{"formula": "added Ag atom in a-Zr41Si11N48", "case": "atom relaxed after insertion at the largest voids, unweighted mean over sites", "xc": "DFT-r2SCAN", "remark": "this method missed its lab check; a learned potential made the glass; single hops understate the barrier to diffusion", "activation energy of the lowest-barrier elementary jump [eV]": 0.93, "solution energy at the transition state of the lowest-barrier hop (bulk Ag reference) [eV]": 2.11}
{"formula": "bare Cu2O(111)", "case": "etch step CF4(g) → CF3 (near the surface, with no covalent bond to it) + F (on 1 Cu), with the surface's Cu-Cu and Cu-Cu formed (CF4 breaking its C-F bond), 1.24 nm² cell", "xc": "HSE06-D3(BJ)//r²SCAN+rVV10", "remark": "not checked against measurements; its electronic state is in doubt; the surface is metastable, as it has a lower form", "ΔE (separated reactants → product) [eV]": 1.92}
{"formula": "surface-fluorinated α-Al2O3(0001), 10.2 F nm⁻²", "case": "ligand transfer F* + GaCl3 → Cl* + GaFCl2, which hands Cl to a top Al atom (originally bonded to 2 O and 2 F), simulation cell with a 1.37 nm² cross-section parallel to the surface", "xc": "r²SCAN+rVV10", "remark": "the starting site has a lower form", "interatomic Cl-Al distance in the activated complex (bond made by the reaction) [Å]": 2.16, "interatomic Ga-F distance in the activated complex (bond made by the reaction) [Å]": 1.88, "r(Ga-Cl) at the TS, bond broken [Å]": 2.79, "r(F-Al) at the TS, bond broken [Å]": 1.86, "lower bound on the imaginary-mode wavenumber of the transition state [cm⁻¹]": 76}
{"formula": "BN", "sg": "F-43m", "case": "S on N's site next to Si on B's site, charge 0, atom: Si with 3 N at 1.64 to 1.74 Å, 1 B at 1.92 Å and 1 S at 2.12 Å, part of the defect", "xc": "DFT-r2SCAN", "ground-state Bader charge of Si [e]": 2.86}
{"formula": "non-crystalline In-Zn oxide of metal composition In:Zn = 1:5", "case": "O vacancy holding one H (charge 0; as H on metal; the missing O was bonded to 1 In and 3 Zn; nearest metals Zn at 1.9 Å, Zn at 2.2 Å, Zn at 2.2 Å, In at 2.7 Å and Zn at 3.1 Å)", "xc": "LAK on r²SCAN geometries", "remark": "not checked against measurements; a learned potential made the glass; it may ionize in a larger cell; this form is never the stable one in HSE06", "standard deviation of the full EPR spectrum due to In, Ga and H hyperfine splittings [mT]": 244.7, "square root of the second central moment of the full EPR spectrum due to In, Ga and H hyperfine interactions without the nucleus contributing most [mT]": 10.5, "spin PR (fraction of the ~150-atom supercell)": 0.065}
{"formula": "non-crystalline Ga-Zn oxide of metal composition Ga:Zn = 5:1", "case": "O atom (bonded to 3 Ga; 2.62 Å from the defect) at interstitial H (charge -1; as a hydroxyl; nearest metals Zn at 2.5 Å, Ga at 2.5 Å, Zn at 2.6 Å, Ga at 2.8 Å and Ga at 3.0 Å)", "xc": "LAK on r²SCAN geometries", "remark": "such values missed their lab check; a learned potential made the glass; metals trap two of the electrons", "oxygen-17 quadrupolar coupling C_Q [MHz]": 4.80}
{"formula": "β-Si3N4(0001) with 6.0 NH2/nm² and 6.0 NH/nm²", "case": "band of the wag of NH2 bonded to Hf and Si (one mode per cell) at the reacting site after the step N-Hf(NH2)(NMe2)2* + NH3 → N-Hf(NH2)2(NMe2)* + HNMe2 (earlier: Hf(NMe2)4 binds at N-H and loses NMe2 as HNMe2, then NH3 replaces the grafted group's NMe2 with NH2, releasing HNMe2), cell covering 1.5 square nanometres", "xc": "DFT-PBEsol", "remark": "not checked against measurements; another conformer than in r2SCAN+rVV10; the product may have lower forms; rough, from few k-points", "in-plane IR intensity per cell (x + y) [km/mol]": 210}
{"formula": "gaseous Ni(SiH3)(dmap)", "case": "dmap: 1-dimethylamino-2-propoxide", "xc": "PBE0-D3(BJ)//ωB97X-D3(BJ)", "remark": "the singlet is spin-contaminated, so the true gap may be twice this", "singlet–triplet gap (ES − ET) [kJ/mol]": 35.4}
{"formula": "amorphous mixed oxide of indium, gallium and zinc in the atomic proportions 1:2:1", "case": "O atom (bonded to 1 In and 2 Ga; 2.92 Å from the defect) at an O vacancy with one H 3.5 Å away (charge -1; as H on metal; the missing O was bonded to 1 In and 2 Ga; the metals nearest to the vacant site are In at 1.5 Å, Ga at 1.7 Å, In at 2.6 Å, Ga at 2.9 Å and Ga at 3.2 Å)", "xc": "DFT-r2SCAN", "remark": "such values missed their lab check; a learned potential made the glass; metals trap two of the electrons, and in HSE06 such forms are almost never as stable as charge +1", "oxygen-17 quadrupolar coupling C_Q [MHz]": 5.95, "quadrupole asymmetry parameter η": 0.71}
{"formula": "low quartz (SiO2)", "case": "C_{O}–Cu_{i} complex, spin magnetic moments of 1 and 0 μB in charge states -2 and -3, respectively, metastable in charge state -2", "xc": "HISS", "remark": "one charge is never the lowest (negative U); an unsure charge correction; such values missed their lab check", "Franck–Condon relaxation energy in charge state -2 after a vertical transition from charge state -3 [eV]": 1.25, "dimensionless Huang–Rhys coupling constant S for the defect relaxing in charge state -2 from its charge -3 geometry": 23, "ħω_eff, charge state q = -2, along the -2/-3 configuration coordinate [meV]": 46, "Franck–Condon relaxation energy in charge state -3 after a vertical transition from charge state -2 [eV]": 1.27, "dimensionless Huang–Rhys coupling constant S for the defect relaxing in charge state -3 from its charge -2 geometry": 22, "ħω_eff, charge state q = -3, along the -2/-3 configuration coordinate [meV]": 49}
{"formula": "the reaction SiH4* → SiH3* + H* on Ru(0001) precovered with 6.9 Cl per nm²", "case": "1.02 nm² cell", "xc": "RPBE//rev-vdW-DF2", "remark": "any barrier to entering the layer is left out", "apparent activation barrier, referenced to the gas-phase reactant [eV]": 0.16}
{"formula": "excess argon atom in a-TiSi", "case": "in one cell, at the highest saddle of the easiest endless path, with nearby atoms Ti 2.31, Ti 2.33, Ti 2.38, Ti 2.52, Ti 2.92 Å away, without zero-point energy", "xc": "DFT-r2SCAN", "remark": "not checked against measurements; a most stable site has a host atom moved to another place, and a lower one may have been missed; for H in metallic glasses such barriers are mostly above the measured ones; a learned potential made the glass", "activation energy for diffusion [eV]": 3.35}